Simulation summary

* SrCd(OH)$_{2}$Cl$_{2}$ in P3m1, No. 156: r2SCAN+rVV10 shortest O–H bond length 0.97 angstrom, shortest Cd–O bond length 2.33 angstrom, shortest Sr–O bond length 2.40 angstrom, shortest H–Cl bond length 2.68 angstrom